r²SCAN run on Nb2W3Mo4 (P-3m1), (11-21) surface finished: surface formation energy = 3.43 J/m^2
r2SCAN+rVV10 run on tetragonal silver indium ditelluride (113) (#115) (remark: perhaps lowered by a distortion) finished: surface formation energy = 0.41 J/m^2
r2SCAN+rVV10 run on monoclinic Bi3AsS3 (001) (#11) finished: surface formation energy = 0.28 J/m^2
RPBE run on rhombohedral PdAu (0001) (#166) finished: surface formation energy = 0.89 J/m^2
r²SCAN run on monoclinic Hf4CuSi4 (20-1) (#12) finished: surface formation energy = 2.01 J/m^2
r²SCAN run on CoPt4 (I4/mmm), (001) surface finished: surface formation energy = 1.83 J/m^2
r²SCAN run on tetragonal Pd5InAs (001) (#123) finished: surface formation energy = 1.50 J/m^2
r²SCAN run on YAg16In15Se16S16 (C2), (201) surface finished: surface formation energy = 0.40 J/m^2